Simulation summary

| compound | case | method | remark | ionisation energy (face with the higher vacuum level) [eV] | ionisation energy (face with the lower vacuum level) [eV] | electron affinity (face with the higher vacuum level) [eV] | electron affinity (face with the lower vacuum level) [eV] | computed band gap (counting any surface states) [eV] |
|---|---|---|---|---|---|---|---|---|
| unsupported 6-cation-layer Hf₀.₅Zr₀.₅O₂ (111) slab cleaved from the monoclinic P21/c phase | Hf and Zr in alternate planes, bare, doped with 2 N for O and 1 O vacancy per 49 Å² cell, dopants in the middle layers | r²SCAN+rVV10 | not checked against measurements; the k-mesh can miss a band edge | 7.01 | 6.98 | 3.36 | 3.34 | 3.65 |